| crystal | space group | case | functional | remark | electron affinity (EA) [eV] | observed |
|---|---|---|---|---|---|---|
| CdHgBeTe₃ | P3m1 | (112̄0) face, slab thickness = 8.9 Å | HSE06@PBE | - | 3.7 | - |
| BiSbTe₃ | R3̄m | isolated sheet, 3L | DFT-LDA | - | 4.7 | - |
| SiHfO₄ | P4/nbm | (100) face, slab thickness = 10.1 Å | r2SCAN meta-GGA | - | 3.4 | - |
| ordered ZnS₀.₅Se₀.₅ | R3m | (112̄0) face, slab thickness = 7.9 Å | r2SCAN meta-GGA | - | 3.6 | - |
| Cd₃Br₄Cl₂ | P1̄ | isolated sheet, 1L nanosheet | r²SCAN+D3(BJ) | - | 3.6 | - |
| Sn2SSe3 | - | sheet | TPSS | doubtful | 5.3 | - |
| Al4As3F3 | Cm | (010) surface, 4.0 Å film | DFT (PBE) | - | 3.6 | - |
| Cs3Rb3Cl3IBr2 | Cmm2 | (010) surface, 8.7 Å film | r2SCAN meta-GGA | - | 0.7 | - |
| ordered GeTe₀.₂₅Se₀.₇₅ | - | isolated sheet | DFT (PBEsol) | doubtful | 3.4 | - |
| chalcopyrite CdSiAs2 | I-42d | (110) surface, 4.2 Å film | DFT-LDA | - | 4.4 | CdSiAs2 (chalcopyrite, I-42d): electron affinity = 3.85 eV |
| GeS₂-II | - | (110) face, slab thickness = 9.8 Å | MS2 | - | 4.5 | - |
| HfSSe | P3m1 | sheet, 1 layer | DFT-LDA | doubtful | 5.2 | - |
| PtSe₂ | - | isolated sheet | DFT (PBEsol) | - | 4.3 | - |
| TiGeO₄ | I4₁/a | (001) face, slab thickness = 5.1 Å | HSE06 hybrid DFT | - | 4.1 | - |
| Mo3SSe3Te2 | - | neutral Mo vacancy (next to 2 S, 2 Se and 2 Te) in a sheet, 27-atom cell | HSE06@PBE | doubtful: the step to a band edge, which was taken from another method's bands, may not hold here | 4.6 | - |
| In2PAs | R3m | (11-20) surface, 6.4 Å film | PBEsol+D3(BJ) | - | 4.5 | - |
| InGaAsP | P3m1 | (11-20) surface, 6.2 Å film | DFT (PBEsol) | - | 4.3 | - |
| C | Fd3̄m | (110) face, H-passivated thin film, t = 5.0 Å | DFT (PBEsol) | - | 1.1 | - |
| RbGeCl₃ | P2₁/m | (100) face, slab thickness = 10.9 Å | HSE06@PBE | - | 1.8 | - |
| MgSn2O3 | P21/m | (010) surface, 6.0 Å film | PBE0@PBE | - | 2.6 | - |
| ordered Sn₀.₅Ge₀.₂₅Si₀.₂₅ | P3m1 | (112̄0) face, H-passivated thin film, t = 4.2 Å | DFT (PBEsol) | - | 3.1 | - |
| WSeTe | P6₃mc | isolated sheet, 2L | DFT (PBE) | doubtful | 4.4 | - |
| Ga₃P₂As | P3m1 | (112̄0) face, slab thickness = 5.9 Å | vdW-DF-cx | - | 4.8 | - |
| SrLaGaO4 | I4mm | (100) surface, 7.7 Å film | DFT (PBE) | - | 1.5 | - |
| PbZnO₂ | P4mm | isolated sheet, 4L | r²SCAN+rVV10 | doubtful | 4.2 | - |
| LiAlO₂ | P4₁2₁2 | (001) face, slab thickness = 9.4 Å | revTPSS | - | 2.4 | - |
| GaTaO₄ | I4₁/amd | (110) face, slab thickness = 9.1 Å | r²SCAN+D3(BJ)+SOC | - | 4.0 | - |
| LiNbO3-type LiTaO₃ | - | (112̄0) face, slab thickness = 7.7 Å | DFT (PBE) | - | 3.9 | - |
| thortveitite-type Mg₂As₂O₇ | - | (110) face, slab thickness = 5.1 Å | HSE06@PBE | - | 3.8 | - |
| ilmenite ZnSnO₃ | - | (101̄1) face, slab thickness = 8.9 Å | PBE0@PBE | - | 5.2 | - |
| Sc₂InN₃ | P3̄m1 | (101̄0) face, slab thickness = 8.4 Å | DFT (PBE) | - | 3.1 | - |
| Zn2STe | R3m | (11-20) surface, 6.1 Å film | HSE06@PBE | - | 3.5 | - |